an N vacancy near the interface of SiO2 on Si3N4 (model 2) (0.0 Å into the amorphous Si3N4 from interface 1) was studied in HISS (remark: one site in one model; its rebonding leaves an atom further out short of a bond; the same calculation in HSE06 missed its lab check), where its transition level above valence band of amorphous Si3N4 (+1/0) equals 1.97 eV. Within r2SCAN, an O atom (bonded to 3 In; 2.73 Å from the defect) at an O vacancy (charge +2; the missing O was bonded to 2 In, 1 Ga and 1 Zn; nearest metals In at 2.3 Å, Zn at 2.3 Å, In at 2.9 Å, Ga at 2.9 Å and Ga at 3.4 Å) in amorphous indium gallium zinc oxide with an atomic ratio of In:Ga:Zn = 2:3:1 (remark: not checked against measurements; a learned potential made the glass; without the cell's charged background, about 0.2 eV higher per unit of positive charge; with the core hole its sign may differ) is found to have an initial-state O 1s binding-energy shift (relative to its element's mean in the defect-free film) of -0.29 eV and an initial-state O 1s binding-energy shift (relative to the same atom without the defect) of 0.15 eV. Within RPBE on r2SCAN+rVV10 geometries, one Cd atom on free-standing monolayer 1T-PtSe2 with one Pt vacancy (remark: the same calculation in r2SCAN+rVV10 missed its lab check; may not be converged) is found to have an energy relative to the free atom (at the transition state for passing through) of 0.73 eV and an energy relative to an adatom on the pristine sheet (at the transition state for passing through) of 0.32 eV. Within r2SCAN, layered hexagonal (held flat) ZnO with Si on 4.17% of the cation sites and compensating vacancies on 4.17% of the cation sites (stress-free, one quasi-random Zn44Si2O48 cell) (remark: not checked against measurements) is found to have an energy relative to the wurtzite phase of 108.3 meV per formula unit. Pt on P's site in free-standing monolayer phosphorene was studied in dielectric-dependent range-separated hybrid r2SCAN, where its most stable charge with Fermi level in mid gap equals 0.00 e, its highest stable charge equals 1 e and its lowest stable charge equals -1 e. Hf migration by the vacancy mechanism in CoSi2 [Fm-3m] (starting from Hf on Co's site and a vacancy of Co, whose lowest pair has Hf moved to Si's site) was studied in r2SCAN (remark: not checked against measurements; a structure wasn't relaxed in its final electronic state; an upper bound; activation energies built on it missed their lab check), where its migration barrier (in all three dimensions) equals 2.99 eV and its top of the highest hop in which the guest moves (above the lowest guest-vacancy pair) equals 2.19 eV. A Ga atom (bonded to 4 O at 1.82 to 1.90 Å) in amorphous oxide of In and Ga in the atomic ratio 3:1 (defect-free, quenched sample 7) was studied in r2SCAN with semicore states (remark: such values missed their lab check; a learned potential made the glass), where its quadrupole coupling C_Q of ⁷¹Ga equals 15.2 MHz. A surface Ru atom (bonded to 2 H and 9 Ru; level with the adsorbate-free surface's top heavy atom; one of 3 alike) beside reacted Hf(NEtMe)4 (turned into C12H33HfN4 (with H from the slab, with no bond to the surface)) on Ru(0001)-(1×1)-H with H in all fcc hollows (coverage 0.63 per nm²) was studied in r2SCAN+rVV10 (remark: other products may be lower), where its shortest bond length Ru-H equals 1.88 Å, its longest bond length Ru-H equals 1.89 Å, its shortest bond length Ru-Ru equals 2.60 Å and its longest bond length Ru-Ru equals 2.73 Å.